Co3 Sc2 Ta1 (space group Cmmm) by DFT (r2SCAN) -> density of states at the Fermi energy 0.33 per eV per atom
CaZrP (space group P4/nmm) by DFT (r2SCAN) -> density of states at the Fermi energy 0.26 per eV per atom
ordered SnAs0.75P0.25 (space group P4/mmm) by DFT (r2SCAN) -> density of states at the Fermi energy 0.34 per eV per atom
Ir1 Y6 Zn5 (space group Cmmm) by DFT (r2SCAN) -> density of states at the Fermi energy 0.61 per eV per atom
Pd1 Rh4 Y5 (space group P4/mmm) by DFT (r2SCAN) -> density of states at the Fermi energy 0.48 per eV per atom
As3 Mg1 Pt4 Sr2 (space group P-4m2) by DFT (r2SCAN) -> density of states at the Fermi energy 0.47 per eV per atom
Er1 Si1 Ti1 (space group P4/nmm) by DFT (r2SCAN) -> density of states at the Fermi energy 0.41 per eV per atom
Fe1 Rh1 Se2 (space group P-4m2) by r2SCAN+rVV10 -> density of states at the Fermi energy 0.36 per eV per atom